Simulation summary

When N2H4(ads) → NH2NH(ads) + H(ads) on Ir(111) at a CH2CHCH2 precoverage of 2.9 nm⁻² (slab cell with a surface area of 1.03 nm²) is calculated with r²SCAN+rVV10//rev-vdW-DF2 (remark: the same calculation in rev-vdW-DF2 missed its lab check on clean surfaces' barriers), the forward activation barrier from the adsorbed reactant is 0.62 eV and the TS energy shift, covered minus clean surface, gas-referenced is 0.55 eV.
When the reaction RhCl(CO)* → RhCl* + CO* on Rh(100) is calculated with optB88-vdW//rev-vdW-DF2 (remark: the same calculation in rev-vdW-DF2 missed its lab check), the forward activation barrier from the adsorbed reactant is 0.39 eV.
We ran RPBE//rev-vdW-DF2 on the dissociation of adsorbed (CH3)2NNH2 to adsorbed N(CH3)2 and NH2 on the Ru(0001) surface with CO preadsorbed at a coverage of 9.8 nm⁻² (slab cell with a surface area of 1.02 nm²) (remark: the layer rearranges into a higher form than its reference, and a lower one may exist; the reactant is unbound in this method, so this means little) and found that its forward activation barrier from the adsorbed reactant is 1.16 eV.
We ran RPBE//rev-vdW-DF2 on the reaction H2O* → OH* + H* on Mo(321) precovered with 2.7 CH2CHCH2 per nm² (1.11 nm² cell) (remark: the layer rearranges into a higher form than its reference, and a lower one may exist) and found that its forward activation barrier from the adsorbed reactant is 0.31 eV.
We ran optB88-vdW//rev-vdW-DF2 on I atom transfer from adsorbed Al(CH2CHCH2)I to the Al-terminated NiAl(100) surface, leaving Al(CH2CHCH2)* (remark: the same calculation in rev-vdW-DF2 missed its lab check) and found that its forward activation barrier from the adsorbed reactant is 0.06 eV.